DFT results

When one Au atom on a suspended graphene membrane with two adjacent carbon atoms missing is calculated with r2SCAN+rVV10 (remark: this method missed its lab check), the binding strength at the deepest site, measured from the isolated atom (positive if bound) is 5.08 eV, the transition-state energy for penetration relative to the free atom is -5.08 eV, the adsorption energy at the most stable site relative to bulk Au, negative if more stable than the bulk is -1.27 eV, the relative energy of the pass-through transition state (zero: Au atom in its bulk) is -1.27 eV, the most favourable site energy, adatom on the perfect sheet taken as zero is -4.58 eV and the relative energy of the pass-through transition state (zero: adatom on pristine sheet) is -4.58 eV.
When an In atom (bonded to 6 O; 2.89 Å from the defect) at interstitial H (charge +1; as a hydroxyl; nearest metals Ga at 2.4 Å, Zn at 2.5 Å, Zn at 2.6 Å, In at 2.9 Å and Zn at 2.9 Å) in a-InGaZnO4 (cooling rate 270 K/ps) is calculated with HSE06 on r2SCAN geometries (remark: such values missed their lab check, which had only other elements; a learned potential made the glass; includes a lasting rearrangement of the glass), the C_Q(¹¹⁵In) is 261 MHz.
When the reaction O-H* + HfCl4 → O-HfCl3* + HCl at a full inhibitor layer of HCOOH (bound by HCOOH + OH* → CHO2* + H2O; 6.7 per nm²), less one molecule per cell, on amorphous HfO2 with 6.7 OH/nm² (10 Pa gas pressure, 1.19 nm² cell) is calculated with transition-state theory on r2SCAN+rVV10 (remark: not checked against measurements; from a constrained structure, not a true saddle; one patch of a glass that a learned potential made; other bonds change too; with estimated vibrations), the log10 of the net turnover frequency in s⁻¹ at 150 °C, neglecting competing reactions is -13.4, the log10 of the net turnover frequency in s⁻¹ at 250 °C, neglecting competing reactions is -9.8 and the log10 of the net turnover frequency in s⁻¹ at 350 °C, neglecting competing reactions is -8.4.
When interstitial C in β-Ga2O3 (#12) (charge +3, spin 1/2, about Cs symmetry, nucleus: O with 1 C at 1.37 Å and 2 Ga at 1.97 to 2.15 Å, 1.37 Å from the atom with the most spin, mean of 2 alike) is calculated with DD-PBE0 on HSE06 geometries (remark: this charge is never the stable one; the sign means little, as η is near 1), the ¹⁷O C_Q is 7.87 MHz.
When Y on Hf's site in HfZrO4 (Cmmm) is calculated with HSE06 (remark: a lower state may be missing; the carriers may be the host's own; a charge may not be stable; a further charge may be stable; not checked against measurements), the highest thermodynamically stable charge state is 1 e.
When SiH3(NMe2) adsorbed on a free monolayer of MoS2, with one top S in 16 missing (associative (non-dissociative) adsorption at 0.72 nm⁻²) is calculated with r2SCAN+rVV10, the energy cost of deforming the surface to its adsorbed geometry is 0.00 eV, the E_def(adsorbate) is 0.00 eV, the adsorbate-surface interaction energy E_int at the adsorbed geometry is -0.47 eV and the nonlocal correlation contribution to the adsorption energy (dispersion) is -0.32 eV.
We ran ωB97M-V/C-PCM//B3LYP-D4 on In–N bond cleavage in InCl2(H2O)-NH2 (a cluster model of InN) by HF in aqueous solution (extra explicit waters: 3, etchant: 1 M, path: new group binds to the metal first) (remark: this method missed its lab check; the change with temperature is unreliable; the metal has fewer neighbors than in many solids, so may react far more easily than its film; the metal may hold too few waters; ωB97M-V's barriers on metals are below measured ones) and found that its per-bond log10 TST rate (rate in s⁻¹) for 1 M etchant at T = 80 °C is 3.2.
We ran ωB97M-V/C-PCM//B3LYP-D4 on the aqueous cleavage of the Si-O bond of Si(NH2)3-OSiH3 (a cluster model of silicon oxynitride) by HF with H3O⁺ (3 further explicit waters, etchant at 1 mol/L, its parts already together, an alternative to the lowest path found, associative path) (remark: this method missed its lab check) and found that its overall free-energy barrier ΔG‡ (25 °C, largest climb from the reactants or any earlier minimum) is 102.7 kJ mol⁻¹.